Simulation summary

A complex of a substitutional Se impurity and a substitutional N impurity (SeSi–NSi) in silicon (charge 0, spin 1/2, about C3v symmetry, nucleus: Si with 4 Si at 2.35 to 2.41 Å, 5.91 Å from the atom with the most spin, mean of 6 alike) was studied in HSE06 hybrid DFT (remark: the cell is far too small for this state; sensitive to the k-mesh; the isotropic part lacks core polarization), where its A_iso(²⁹Si) equals -14.5 MHz and its ²⁹Si anisotropic HFCC A_aniso (A∥ = A_iso + 2A_aniso) equals -0.50 MHz.